Computed values

## BiSbTe$_3$ (Cm, no. 8), Cm ordering, 48% unlike pairs
LAK results
remark: doubtful: it includes the strain energy of another functional's geometry
relative energy taking the Cm atomic ordering with 41% unlike-species pairs as zero: 1.145 meV per atom